Calculated properties

BaMg$_{2}$Zn$_{2}$Ge$_{2}$ (No. 166), (11-20) slab, film thickness 4.5 Å; hybrid DFT (HSE06); computed lowest direct band-gap energy E$_{dir}$: 0.711 eV
Rb$_{2}$LiTiCl$_{6}$ (No. 164), (10-10) slab, film thickness 6.0 Å; hybrid DFT (HSE06); EA: 2.53 eV
Cd$_{2}$GeSe$_{4}$ (No. 82), neutral interstitial Cd ($\mathrm{Cd_{i}}$), 35-atom simulation cell, with respect to the elemental phases; DFT (r2SCAN); E$_{form}$: 1.50 eV
Ba2CdB2O6 (C2/m), (100) surface, 8.5 Å film; vdW-DF-cx; ionization potential: 4.27 eV
Cd$_{2}$OSe (No. 36), (100) slab, film thickness 9.3 Å; BEEF-vdW; computed bandgap energy: 0.76 eV
MnCu$_{3}$Al$_{4}$ (No. 123), (110) slab, film thickness 8.2 Å; DFT (r2SCAN); N(E) within ~0.2 eV of E$_{F}$: 0.269 states/eV per atom; spin polarization P close to the Fermi level: -28.72 %; largest local spin magnetic moment μ$_{spin}$: 3.870 μB
PtNi$_{2}$Cu$_{3}$ (No. 166); MACE-MPA-0 (machine-learned potential); average volume per atom: 12.2 Å³/atom
Y$_{5}$RhPd$_{4}$ (No. 123), (110) slab, film thickness 7.3 Å; DFT (r2SCAN); surface energy per unit area: 1.16 J/m^2
orthorhombic lanthanum lutetium oxide, Ti dopant on a Lu site ($\mathrm{Ti_{Lu}}$), 1 of 8 replaced; r²SCAN+rVV10 (remark: doubtful: it includes the strain energy of another functional's geometry); substitution energy: 1.78 eV
Ni$_{2}$AuInSb (No. 156), (11-20) slab, film thickness 8.5 Å; PBEsol+DMFT; largest local d moment surviving at long times in the paramagnet: 0.099 μB; max. d-shell μ$_{inst}$: 0.975 μB; quasiparticle mass enhancement: 1.314
MgSn$_{4}$Te$_{5}$ (No. 166), (11-20) slab, film thickness 6.6 Å; HSE03; EA: 4.47 eV
Ba$_{3}$Cr$_{2}$S$_{6}$ (No. 167), neutral Ba vacancy defect ($\mathrm{Vac_{Ba}}$), 44-atom simulation cell, with respect to the elemental phases; AM05 (remark: not the ground state; doubtful: it includes the strain energy of another functional's geometry); E$_{form}$: 5.25 eV
Sr$_{2}$IrAuC (No. 123); DFT (r2SCAN); lattice parameter a: 5.488 Å; lattice constant c: 3.835 Å
Tl$_{3}$BO$_{3}$ (thallium(I) orthoborate) (No. 176), Ga dopant on a B site ($\mathrm{Ga_{B}}$), 1 of 4 replaced; DD-RSH-CAM; computed widest band gap in the vicinity of the Fermi level: 2.076 eV; computed electronic gap between occupied and empty levels: 2.076 eV
SrCa$_{5}$Ga$_{4}$P$_{8}$ (No. 5); DFT-PBEsol; CBM effective mass: 0.37 m_e
Hf$_{2}$GaC (No. 194); DFT-PBEsol; average volume per atom: 15.9 Å³/atom